Computed values

| Crystal | Space group | Case | Functional | Result |
|---|---|---|---|---|
| Bi2CuSe4O12 | #14 | - | r2SCAN+U | valence band edge splitting ΔEv between spin channels 0.13 eV; energy separation between the spin-up and spin-down conduction band minima 1.73 eV |
| marcasite-type ruthenium ditelluride | - | - | r²SCAN | ΔE(VB1–VB2) 0.56 eV |
| CoF2 | Pnma | - | r2SCAN+U | net magnetic moment μ 0.00 μ_B/atom |
| SrRhSn5 | P4/mmm | 119Sn Mössbauer spectrum | r²SCAN | average Mössbauer isomer shift (IS) referenced to CaSnO3 or SnO2 2.38 mm/s |